First-principles data

formula & system & method & remark & result \\
\hline
bare tetragonal SrTiO3(001), TiO2-ended & ordered monolayer of the sulfonic acid C6H6O3S (R-SO3H → RSO3* + H*, R = phenyl, H* on a surface anion) & rev-vdW-DF2 & not checked against measurements; a small difference, which magnifies errors & incremental reaction energy per added molecule (2.20 → 3.30 nm⁻², negative if exothermic) -2.9 eV; incremental reaction energy per added molecule (3.30 → 4.95 nm⁻², negative if exothermic) -0.6 eV \\
alpha-titanium & migration of the Pd(Ti)–V(Ti) pair, path: the lowest for long-range travel within one plane & r2SCAN & a rival form or path lies close; the same calculation in PBEsol missed its lab check & lowest principal value of the elastic dipole difference, saddle point minus orientation-averaged ground state (positive = expansive) -2.8 eV; second-largest eigenvalue of the migration dipole tensor P_sad − ⟨P_gs⟩, ground state averaged over its orientations, positive sign for dilation -1.4 eV; ΔP_max, largest principal elastic dipole of the transition state after subtracting the orientation-averaged ground-state dipole (positive for dilatation of the crystal) 4.0 eV \\
the reaction HfCp2(NH)* → HfCp2* + NH* on Hf/N-terminated HfN(100) & - & harmonic transition-state theory on r2SCAN+rVV10//rev-vdW-DF2 & the same calculation in rev-vdW-DF2 missed its lab check on barriers; an adsorbate's ring lies on the surface, and has nearly left its metal; the barrier may be far too high, as the path may not begin at the reactant's lowest pose & base-10 logarithm of the forward reaction rate constant in s⁻¹ at 200 °C -11.2; base-10 logarithm of the forward reaction rate constant in s⁻¹ at 300 °C -7.1; base-10 logarithm of the forward reaction rate constant in s⁻¹ at 400 °C -4.1 \\
theta-alumina & Ga-Mg pair (Ga(Al)–Mg(Al)), charge 0, spin 1/2, on the Al site with 4 O at a mean 1.77 Å and the Al site with 6 O at a mean 1.93 Å, about C1 symmetry, nucleus: Al with 6 O at 1.87 to 1.97 Å, 1.97 Å from the atom with the most spin & r2SCAN on HSE06 geometries & HSE06, which gave the structure, may spread the hole too far; the isotropic part lacks core polarization & ²⁷Al Fermi contact coupling A_iso -13.1 MHz; ²⁷Al anisotropic hyperfine constant b (A∥ = a + 2b) 0.62 MHz \\